We ran rev-vdW-DF2//r²SCAN+rVV10 on the reaction O-H* + (O)2ZrCl2* → (O)3ZrCl* + HCl (later ligand exchange; following O-H* + ZrCl4 → O-ZrCl3* + HCl and then O-H* + O-ZrCl3* → (O)2ZrCl2* + HCl; the grafted Zr is bonded to two O and one OH of the surface) on OH-terminated α-Al$_2$O$_3$(0001) with a bridging-OH coverage of 15.3 per nm² (1.37 nm² surface cell) (remark: r2SCAN+rVV10 missed its lab check on barriers; a higher saddle may lie on the way; other bonds change too; the products lie above the transition state; the saddle covers only part of the step) and found that its forward reaction barrier, E$_a$,fwd is 1.12 eV and its E$_a$,overall incl. desorption (largest energy increase from any state to a later one) is 1.42 eV.
When the reaction O-ZrI3* + H2O → O-ZrI2(OH)* + HI (co-reactant's ligand exchange; following O-H* + ZrI4 → O-ZrI3* + HI; the grafted Zr is bonded to one O and one OH of the surface) on SiO$_2$(101) (α-cristobalite, 4.9 single silanols/nm²) (1.63 nm² supercell) is calculated with HSE06-D3(BJ)//r²SCAN+rVV10 with a ωB97M-V cluster correction (remark: r2SCAN+rVV10 missed its lab check on barriers), the barrier height ΔE‡ referenced to the adsorbed reactant state is 1.37 eV, the ΔE$_{TS}$ (vs. separated reactants) is 0.31 eV, the reverse barrier from the adsorbed products is 0.65 eV and the overall ΔE‡ including the desorption step (greatest rise from any state to any that follows it) is 1.37 eV.
When the reaction La-O + NH3 → La-NH2 + H-O of one molecule with one La-O bond in a-La$_2$Hf$_2$O$_7$ (at the bond with the lowest-energy activated complex found) is calculated with rev-vdW-DF2 on r²SCAN+rVV10 geometries (remark: barely checked against measurements; a learned potential made the glass; probably about 0.2 eV too low, to judge by coupled cluster on molecules; the search is unsure in glasses with a metal), the reaction barrier measured from the molecule's most stable state beside the bond is 0.18 eV.
We ran rev-vdW-DF2//r²SCAN+rVV10 on the reaction Zn(C2H5)2(g) + H* → ZnC2H5* + C2H6(g) (exchange with a surface group; the molecule's C atom bonds to the surface group's H atom, and the rest of the molecule stays on the surface) at a surface P atom on slab of GaP(001)-2×2 with an adlayer of H atoms (one H atom on each surface dimer, 1.18 nm² cell) (remark: not checked against measurements) and found that its barrier height ΔE‡ referenced to the adsorbed reactant state is 0.83 eV, its ΔE$_{TS}$ (vs. separated reactants) is 0.27 eV, its reverse barrier from the adsorbed products is 1.70 eV and its overall ΔE‡ including the desorption step (greatest rise from any state to any that follows it) is 0.83 eV.
When the reaction F* + H* → HF(g) (recombinative desorption) at two neighbouring top atoms (Ge-F and Sn-H) on Ge(111) with H termination away from the reaction site (1.25 nm² surface cell) is calculated with r²SCAN+rVV10 (remark: this method missed its lab check on barriers), the forward reaction barrier, E$_a$,fwd is 1.56 eV, the reverse barrier from the adsorbed products is 0.30 eV and the E$_a$,overall incl. desorption (largest energy increase from any state to a later one) is 1.64 eV.
When the etch step (*Si)2SiCl2 + H(g) → (*Si)SiHCl2 + *Si• (H• breaking the Si-Si back bond; once the site has reacted with 1 Cl2) on Si(111) with every top Si atom bearing a single Cl (1.15 nm² surface cell) is calculated with r²SCAN+rVV10 (remark: this method missed its lab check on barriers; an adsorbed atom starts beneath the surface; includes the strain of a crowded layer; semilocal DFT tends to lower or remove radicals' barriers; the path was followed in a higher electronic state), the intrinsic barrier from the adsorbed state is 0.12 eV, the ΔE$_{TS}$ (relative to the separated reactants) is 0.06 eV and the overall activation energy, taken as the largest climb from any state to a later one is 0.12 eV.
When the reaction PH2C(CH3)3(g) → PHC(CH3)3* + H* (dissociative adsorption; PHC(CH3)3 goes to the Ga atom and H to the As atom) at two bonded surface atoms (bare Ga and bare As) on clean GaAs(111)A-(2×2) surface (1.66 nm² surface cell) is calculated with ωB97M-V//r²SCAN+rVV10 (remark: r2SCAN+rVV10 missed its lab check on barriers), the forward reaction barrier from the adsorbed state is 1.64 eV, the energy of the transition state above the separated reactants is 0.74 eV and the reverse barrier height E$_b$,rev is 1.16 eV.
We ran r²SCAN+rVV10 on the reaction N-AlCl2* + NH3 + NH3 → N-AlCl(NH2)* + NH3·HCl (co-reactant's ligand exchange; following N-H* + AlCl3 → N-AlCl2* + HCl; the grafted Al is bonded to one N and two NH2 of the surface) on β-Si$_3$N$_4$(0001) with 6.0 surface NH$_2$ and 6.0 surface NH species per square nanometre (1.50 nm² surface cell) (remark: this method missed its lab check on barriers; other bonds change too; the saddle covers only part of the step) and found that its forward barrier from an intermediate state is 0.51 eV, its energy of the transition state above the separated reactants is -0.41 eV and its backward barrier from an intermediate is 0.69 eV.